GW (G0W0@r2SCAN) predicts that 1T-hafnium disulfide (P-3m1, No. 164) ((0001) in-plane biaxial strain of -0.75%) has a calculated smallest direct gap of 3.043 eV.

HSE06 hybrid DFT gives tetragonal Y2ScInN4 (P4/mmm, No. 123) ((001) in-plane biaxial strain of -1.5%) a calculated smallest direct gap of 1.040 eV, a strain energy of 7.470 meV atom⁻¹ and an average in-plane stress (σxx + σyy)/2 (tensile > 0) of -6.186 GPa.